Calculated properties

With LAK on r2SCAN geometries, we obtain for an O atom (bonded to 2 Ga and 1 Zn; 2.81 Å from the defect) at an O vacancy holding one H (charge -1; as H on metal; the missing O was bonded to 1 In, 2 Ga and 1 Zn; nearest metals Ga at 2.0 Å, Zn at 2.0 Å, Ga at 2.2 Å, In at 2.4 Å and Zn at 3.3 Å) in non-crystalline InGaZnO$_4$ (remark: such values missed their lab check; a learned potential made the glass; it may ionize in a larger cell; metals trap two of the electrons, and in HSE06 such forms are almost never as stable as charge +1) a C_Q (e²qQ/h) of ¹⁷O of 4.07 MHz.